DFT results

compound & case & theory & remark & adsorption-induced vacuum level shift ΔE_vac (relative to the surface without adsorbate) [eV] \\
\hline
OH-terminated amorphous SiO₂ (4.1 OH nm⁻²) & adsorbed product of the step O-H* + O-AlMe(OiPr)* → (O)2Al(OiPr)* + CH4 (earlier: AlMe2(OiPr) monomer binds at O-H and loses Me as CH4), θ = 0.69 nm⁻² & r2SCAN on r2SCAN+rVV10 geometries & one small patch, and a learned potential made the glass; the surface is metastable, as it has a lower form; the product may have lower forms & -0.47 \\